Calculated properties

Fe₄Pt (100) surface (space group I4/m, No. 87) | r²SCAN | WF 4.24 eV
TaMoN (001) surface (space group P4/nmm, No. 129) | r²SCAN | WF 2.68 eV
LiWRu₂ (210) surface (space group Fm3̄m, No. 225) | r²SCAN | WF 4.03 eV
Sb₃AsTe₃ (0001) surface (space group R3̄m, No. 166) | r²SCAN | WF 4.27 eV
CeFe₂H₆ (112) surface (space group Cmmm, No. 65) | r²SCAN | WF 2.84 eV
SbSe (0001) surface (space group P3̄m1, No. 164) | r2SCAN+rVV10 | WF 4.87 eV
FeCo₄Ni₇ (122) surface (space group P1̄, No. 2) | r²SCAN | WF 4.98 eV
Rb₂Au₅In₃ (101) surface (space group Ibam, No. 72) | r²SCAN | WF 3.26 eV